DFT results

At the HSE06 with spin-orbit coupling where it matters, averaged at 300 K level, Sr3PbS4 (space group I4/mmm) (carriers: both) shows an average hole effective mass (HSE06) of 0.25 m_e.
According to HSE06 with spin-orbit coupling where it matters, averaged at 300 K, over all directions, chalcopyrite CdSiAs2 (space group I-42d) (carriers: holes) has an average hole effective mass (HSE06) of 0.29 m_e.
At the HSE06 with spin-orbit coupling where it matters, averaged at 300 K, over all directions level, Ca7ZrN6 (space group Ibam) shows an average hole effective mass (HSE06) of 2.08 m_e.
According to HSE06 with spin-orbit coupling where it matters, averaged at 300 K, HgI3SbZn2 (space group Pmm2) (carriers: both) has an average hole effective mass (HSE06) of 0.40 m_e.
At the HSE06 with spin-orbit coupling where it matters, averaged at 300 K level, the thallium calcium oxide Tl4CaO3 (space group R-3m) (carriers: both) shows an average hole effective mass (HSE06) of 0.62 m_e.
According to HSE06 with spin-orbit coupling where it matters, averaged at 300 K, over all directions, SSe2Ti (space group P2_1/m) (carriers: both) has an average hole effective mass (HSE06) of 0.89 m_e.
According to HSE06 with spin-orbit coupling where it matters, averaged at 300 K, over all directions, α-SnTe has an average hole effective mass (HSE06) of 0.07 m_e. When SnTe (distorted NaCl) is measured, the hole mass is 0.07 m_e.
According to HSE06 with spin-orbit coupling where it matters, averaged at 300 K, over all directions, LiTlS (space group R-3m) has an average hole effective mass (HSE06) of 0.48 m_e.
At the HSE06 with spin-orbit coupling where it matters, averaged at 300 K level, the barium zinc phosphide Ba2ZnP2 (space group Ibam) (carriers: both) shows an average hole effective mass (HSE06) of 0.55 m_e.
According to HSE06 with spin-orbit coupling where it matters, averaged at 300 K, over all directions, As5Cd2Ga4InS5Zn3 (space group Pmm2) (carriers: holes) has an average hole effective mass (HSE06) of 0.24 m_e.
According to HSE06 with spin-orbit coupling where it matters, averaged at 300 K, over all directions, the cadmium rhenium oxide CdRe2O8 (space group P-3m1) (carriers: holes) has an average hole effective mass (HSE06) of 4.10 m_e.
At the HSE06 with spin-orbit coupling where it matters, averaged at 300 K, over all directions level, As4SeTe3W2 (space group Pm) (carriers: holes) shows an average hole effective mass (HSE06) of 0.80 m_e.
At the HSE06 with spin-orbit coupling where it matters, averaged at 300 K, over all directions level, BC3PSi3 (space group R3m) shows an average hole effective mass (HSE06) of 0.69 m_e.
According to HSE06 with spin-orbit coupling where it matters, averaged at 300 K, over all directions, the magnesium indium phosphide MgIn2P4 (space group I-42d) has an average hole effective mass (HSE06) of 1.12 m_e.
At the HSE06 with spin-orbit coupling where it matters, averaged at 300 K level, HfSSe2 (space group P2_1/m) (carriers: both) shows an average hole effective mass (HSE06) of 1.47 m_e.
According to HSE06 with spin-orbit coupling where it matters, averaged at 300 K, over all directions, the beryllium aluminum boride BeAlB (space group F-43m) has an average hole effective mass (HSE06) of 0.31 m_e.